Calculated properties

Ca4As2ClI in R-3m by r²SCAN+D3(BJ)-ATM → hole mass (harmonic mean over directions) 0.651 m_e
Mg3ZnSe4 in Amm2 by vdW-DF2 → hole mass (harmonic mean over directions) 0.386 m_e
Sr2MgSb2 in Cmc21 by mBEEF → hole mass (harmonic mean over directions) 0.493 m_e
CaHfN2 in I-42d by r²SCAN → hole mass (harmonic mean over directions) 1.345 m_e
MgIn2Se2S2 in P1 by r²SCAN → hole mass (harmonic mean over directions) 0.514 m_e, highest zone-centre vibration of the computed cell 340.1 cm⁻¹, energy of mixing from MgIn2Se4 and MgIn2S4 in the I-4 structure 2.293 meV/atom
BaPbBO3Br in P3 by LDA (remark: doubtful) → hole mass (harmonic mean over directions) 1.876 m_e
RbK4AuP2 in R-3m by r²SCAN (remark: doubtful) → hole mass (harmonic mean over directions) 1.048 m_e
CsZnScF6 in P312 by GGA-PBEsol (remark: doubtful) → hole mass (harmonic mean over directions) 6.439 m_e
YInGa2N4 in P3m1 by mBEEF → hole mass (harmonic mean over directions) 0.694 m_e
Cs3AuCl2 in I4/mmm by WC → hole mass (harmonic mean over directions) 0.794 m_e
W3Te2S4 in P1 by HSE → hole mass (harmonic mean over directions) 0.845 m_e
LiTlS in P3m1 by N12 → hole mass (harmonic mean over directions) 0.448 m_e, shear modulus (Hill average) 7.08 GPa, Young's modulus (Hill average) 18.21 GPa, elastic constant C11 42.90 GPa, elastic constant C12 16.21 GPa
HfZr2S4Se2 in P-3m1 by BEEF-vdW → hole mass (harmonic mean over directions) 0.334 m_e
GaAl2AsP2 in Cm by r²SCAN → hole mass (harmonic mean over directions) 0.315 m_e
Al2B2P3Sb in R3m by r²SCAN+SOC → hole mass (harmonic mean over directions) 0.294 m_e
MgB2Se2S2 in Cm by LDA (remark: doubtful) → hole mass (harmonic mean over directions) 0.550 m_e